Simulation summary

* BaAgTeF (space group P4/nmm, #129): strained cells' stresses (r2SCAN+rVV10) input longitudinal modulus for the AMSET calculation 74 GPa
* Cu₂CdSiSeS₃ (space group Cm, #8): strained cells' stresses (r2SCAN) input longitudinal modulus for the AMSET calculation 117 GPa
* BaSnI4 (space group P2/c): strained cells' stresses (r2SCAN) input longitudinal modulus for the AMSET calculation 28 GPa
* Li2SnSe3 (space group Cc): strained cells' stresses (r2SCAN+rVV10) input longitudinal modulus for the AMSET calculation 47 GPa